Calculated properties

## free-standing 5-cation-layer (10-10) slab of hexagonal P-3m1 La2O3, hkl relative to a 3.9 Å × 3.9 Å × 6.1 Å cell, unpassivated
one-shot HSE06 on r2SCAN+rVV10 orbitals and geometries results
remark: not checked against measurements
surface energy per unit area (mean of both faces): 1.33 J/m^2
excess energy over the bulk hexagonal (P-3m1) phase: 397.5 meV per cation

## a free-standing (111) film of 5 cation layers cut from non-polar orthorhombic (Pbcn) HfO2, indexed on a 4.9 × 5.7 × 5.2 Å cell, at -1.5% biaxial strain, bare
LDA on r2SCAN+rVV10 geometries results
remark: not checked against measurements; it may have no barrier to the lower form; only metastable
surface energy per unit area (mean of both faces, relative to the equally strained crystal): 1.62 J/m^2
energy above the unstrained bulk P21/c phase: 657.6 meV per cation
absolute vacuum-level difference between the two surfaces: 0.13 eV

## freestanding (101)-oriented rutile GeO2 (P42/mnm) film 10 cation layers thick, clean surface
r2SCAN on r2SCAN+rVV10 geometries results
remark: not checked against measurements
surface energy per unit area (mean of both faces): 1.79 J/m^2
relative energy with respect to the bulk rutile phase (P42/mnm): 259.0 meV per cation
absolute vacuum-level difference between the two surfaces: 0.01 eV

## slab model of the orthorhombic Pbcn ZrO2 (111) surface (free-standing, 3 cation layers), hkl relative to a 5.0 Å × 5.6 Å × 5.2 Å cell, unpassivated
LDA on r2SCAN+rVV10 geometries results
remark: not checked against measurements; the Pbcn crystal isn't quite a minimum; it may have no barrier to the lower form; only metastable
surface energy per unit area (mean of both faces): 1.60 J/m^2
excess energy over the monoclinic bulk crystal (space group P21/c): 999.4 meV per cation
absolute vacuum-level difference between the two surfaces: 0.41 eV

## unsupported 4-cation-layer (010) slab cleaved from ferroelectric o-Hf0.5Zr0.5O2 (Pca21), polarization along the c axis, alternating Hf/Zr layers, bare surfaces
r2SCAN on r2SCAN+rVV10 geometries results
remark: not checked against measurements; it may have no barrier to the lower form; only metastable
surface energy per unit area (mean of both faces): 1.94 J/m^2
excess energy over the monoclinic bulk crystal (space group P21/c): 860.4 meV per cation
absolute vacuum-level difference between the two surfaces: 0.00 eV